DFT results

BAl5N5Sb [P3m1]
functional: vdW-DF
density of states within about 0.4 eV of the Fermi level: 0.121 states/eV per atom

LiZrNiIn [P4_222]
functional: optB86b-vdW
density of states within about 0.4 eV of the Fermi level: 0.688 states/eV per atom

Nb3Mo13 [Amm2]
functional: r2SCAN
density of states within about 0.4 eV of the Fermi level: 0.527 states/eV per atom

U3ReO12 [Im-3m]
functional: r2SCAN
remark: doubtful
density of states within about 0.4 eV of the Fermi level: 0.584 states/eV per atom

Ti4GaC3 MAX phase, biaxially strained by +2% in the (0001) plane, cell otherwise fixed
functional: PBEsol
density of states within about 0.4 eV of the Fermi level: 0.268 states/eV per atom
energy relative to the unstrained cell: 13.70 meV/atom
mean in-plane stress, positive in tension: 9.139 GPa

Au2GeSe3 [Cm]
functional: vdW-DF3-opt2
density of states within about 0.4 eV of the Fermi level: 0.365 states/eV per atom

Hf2WTiO8 [C222]
functional: optPBE-vdW
density of states within about 0.4 eV of the Fermi level: 0.457 states/eV per atom
spin polarisation near the Fermi level: 53.44 %
largest spin moment on one atom: 0.992 μB

BaLuP2O8 [P-3m1]
functional: r²SCAN+D4
density of states within about 0.4 eV of the Fermi level: 0.777 states/eV per atom